Simulation summary

formula & symmetry & system & theory & Si–Cl–C bond angle [°] \\
\hline
diamond cubic Si & Fd-3m & (C_Si–Cl_i) defect complex, charge -1, Cs but nearly C3v symmetry, atom: the defect's Cl, with 1 Si and 1 C as neighbours & r2SCAN & 177 \\